Calculated properties

| Compound | System | Functional | Remark | Smallest-magnitude principal component of A(⁸⁹Y) [MHz] | ⁸⁹Y principal hyperfine coupling constant (intermediate in magnitude) [MHz] | ⁸⁹Y principal hyperfine coupling constant (largest in magnitude) [MHz] |
|---|---|---|---|---|---|---|
| cubic yttrium(III) oxide | defect pair of a substitutional calcium impurity at the yttrium site and a substitutional nitrogen impurity at the oxygen site (Ca<sub>Y</sub>–N<sub>O</sub>), charge -1, spin 1/2, on the Y site with 6 O at a mean 2.28 Å, about C1 symmetry, nucleus: Y with 1 N at 2.27 Å and 5 O at 2.27 to 2.33 Å, 2.27 Å from the atom with the most spin | HSE06 | the isotropic part lacks core polarization | 8.18 | 9.10 | 9.27 |